Simulation summary

La2MgPt2Zn3 (Cm) / r2SCAN / electrons per atom (filled shells, Zn 3d) 10 / band centre from the Fermi level (filled shells, Zn 3d) -7.26 eV